| formula | space group | method | result |
|---|---|---|---|
| InTi2HfB | P4/mmm, #123 | r2SCAN | total DOS at the Fermi energy calculated with SOC 0.28 per eV per atom |
| InHf2Mg | P4/mmm, #123 | r2SCAN | total DOS at the Fermi energy calculated with SOC 0.84 per eV per atom |
| CuCo4Ta | F-43m, #216 | r2SCAN | total DOS at the Fermi energy calculated with SOC 1.05 per eV per atom; cohesive energy with SOC 4.99 eV/atom |
| NbCo2Te3 | P21/m, #11 | r2SCAN+rVV10 | total DOS at the Fermi energy calculated with SOC 0.27 per eV per atom |
| Ag3AuZn2 | C2/m | r2SCAN | total DOS at the Fermi energy calculated with SOC 0.28 per eV per atom |
| Zn3IrNi2Zr3 | P-62m, #189 | r2SCAN | total DOS at the Fermi energy calculated with SOC 0.63 per eV per atom; cohesive energy with SOC 4.57 eV/atom |
| SnPd5Se | P4/mmm, #123 | r2SCAN | total DOS at the Fermi energy calculated with SOC 0.67 per eV per atom |
| NbTa2Sc3C6 | C2/m, #12 | r2SCAN | total DOS at the Fermi energy calculated with SOC 0.13 per eV per atom; cohesive energy with SOC 7.39 eV/atom |